When a neutral Mn antisite on the Co site in inverse Heusler Mn2CoSb (relative to the pure elements, supercell of 32 atoms) is calculated with PBEsol (remark: doubtful), the formation energy is 0.09 eV.
We ran PBEsol on a neutral Hf antisite on the In site in MgHf4InN2 [P-6m2, #187] (relative to the pure elements, supercell of 32 atoms) and found that its formation energy is 0.94 eV.